Computed values

LiNa2SbSe4 [I-4]; DFT-HSE06; electron effective mass 0.62 m_e
Bi2Ag3KRb2 [R-3m]; DFT-r2SCAN (remark: doubtful); electron effective mass 0.31 m_e